When the band of the skeletal bend at N bonded to two C and Hf (mixed with the skeletal bend at Hf bonded to N and four O; one mode per cell) at the reacting site before the step O-Hf(NEtMe)(OH)2* + H2O → O-Hf(OH)3* + HNEtMe (earlier: Hf(NEtMe)4 binds at O-H and loses NEtMe as HNEtMe, then H2O replaces the grafted group's NEtMe with OH, releasing HNEtMe (twice)) on hydroxylated α-cristobalite SiO$_2$(101) (single silanols, 4.9 OH/nm²) (1.6 nm² cell) is calculated with DFT-PBEsol (remark: not checked against measurements; rough, from few k-points), the I$_{IR}$ per cell (in-plane, x + y) is 16 km/mol.